{"compound": "MgZn4Fe4Rh3O16", "space_group": "C2/m", "method": "HSE", "remark": "the magnetic order is undecided", "magnetic moment [μB/atom]": 0.04}
{"compound": "orthorhombic CaHfO3", "space_group": "Pnma", "method": "r²SCAN+rVV10", "crystal elongation from the Wulff construction": 1.03, "Wulff shape flatness": 1.01, "relative area of the most exposed facet family in the Wulff construction [%]": 41, "⟨γ⟩_Wulff [J m⁻²]": 1.653, "formation energy at a particle size of 5 nm [eV atom⁻¹]": -3.545, "equilibrium crystal shape (ECS) sphericity Ψ": 0.94}
{"compound": "InSnTe", "space_group": "R-3m", "method": "r²SCAN+rVV10", "theoretical smallest valence-to-conduction band separation at the same k-point [eV]": 0.09}
{"compound": "Mg3Pt", "space_group": "P63cm", "system": "interstitial H", "method": "r²SCAN", "single-atom hydrogen binding energy in the host [eV]": 0.09, "ΔV on adding one H atom [Å^3]": 2.6, "ΔM_tot of the cell on adding one H atom [μ_B]": 0.00}
{"compound": "Cu6SnWS8", "space_group": "P-4m2", "method": "r²SCAN", "shear elastic modulus [GPa]": 26, "modulus of elasticity in tension [GPa]": 70}
{"compound": "Lu2Ag2Sn(201) surface", "space_group": "P4/mbm", "method": "r²SCAN", "surface energy [J m⁻²]": 1.07}
{"compound": "Al2Se3", "space_group": "Cc", "method": "the study of doping limits (r²SCAN, against HSE06's band edges)", "n-type Fermi-level limit below EC [eV]": 0.46, "p-type doping limit above the VBM [eV]": -0.09, "larger of the n-type and p-type doping limits [eV]": 0.46}
{"compound": "AgCdInSe3", "space_group": "Cm", "method": "the study of doping limits (r²SCAN+rVV10, against HSE06's band edges)", "n-type Fermi-level limit below EC [eV]": -0.22, "p-type doping limit above the VBM [eV]": 0.21, "larger of the n-type and p-type doping limits [eV]": 0.21}
{"compound": "FeCu3Al4(104) surface", "space_group": "P4/mmm", "method": "RPBE", "E_ads(O) from RPBE [eV]": -0.70, "OH adsorption energy (RPBE) [eV]": -0.41, "DFT-RPBE adsorption energy of atomic oxygen minus that of OH [eV]": -0.29}
{"compound": "Nd2Hf2O7", "space_group": "Fd-3m", "method": "HSE", "average volume per atom [Å³ per atom]": 13.8}
{"compound": "CdIn2GeN4", "space_group": "Pmn21", "method": "r²SCAN", "static dielectric constant ε0": 12.5}
{"compound": "YMn2Ge2", "space_group": "I4/mmm", "method": "r²SCAN", "magnetic moment [μB/atom]": 0.00}